In3BAs2Sb2 [Cm], (010) surface, 4.2 Å film / PBEsol / IP: 4.94 eV
BaAgGa3 [I4mm] / BEEF-vdW / D(E) averaged from about 0.2 eV below to about 0.2 eV above EF: 0.429 states/eV per atom
Ru4IrRhCo8 [Pm] / PBEsol / enthalpy of formation: 0.15 eV atom⁻¹
Ga4Al3N3P4 [Cm], neutral N-site vacancy (next to 1 Al and 3 Ga), 42-atom supercell / PBEsol (remark: doubtful) / net magnetic moment of the simulation cell (spin only): 0.116 Bohr magnetons / highest spin moment of any atom: 0.007 Bohr magnetons
Mg2Zn3SSe4 [Imm2], (010) surface, 8.1 Å film / r2SCAN+D3(BJ) / IP: 6.17 eV
IrSF, Pb atom occupying an Ir lattice site in a sheet, 1 out of 12 / r2SCAN / a-axis length: 3.369 Å / geometric thickness (center to center of the outermost atoms): 2.532 Å / ⟨dNN⟩ (dopant site, 6-fold coordination): 2.699 Å / change in the in-plane area per atom: 1.081 %
Co6AlGe [P4/mmm], neutral Co on the Ge site, 32-atom supercell, referenced to the pure elements / PET-OMat-S (machine-learned potential) / formation energy E_f: 0.66 eV
NaPd3Ge2 [Imma], Ag atom occupying a Pd lattice site (site 2 of 2), 1 out of 18 / SevenNet-0 (machine-learned potential) / ΔE_sub: 0.99 eV
Ir2Rh3 [P-1], neutral Ir vacancy (next to 5 Ir and 7 Rh), 30-atom cell / r2SCAN / D(E) averaged from about 0.4 eV below to about 0.4 eV above EF: 1.134 states/eV per atom
Ta3Nb2TiC6 [P1], neutral Ta-site vacancy (site 3 of 3), 24-atom supercell, referenced to the pure elements / PBEsol (remark: doubtful: it relaxed to a cell whose proportions differ from the given one's by over 8%) / formation energy E_f: 5.89 eV
CuZn2P2O8 [P-1], neutral Zn-site vacancy, 26-atom supercell / PBEsol / net magnetic moment of the simulation cell (spin only): 0.000 Bohr magnetons / highest spin moment of any atom: 0.000 Bohr magnetons
Pt2Ni6Ge3Si5 [Pm] / HSE06 / D(E) averaged from about 0.4 eV below to about 0.4 eV above EF: 0.237 states/eV per atom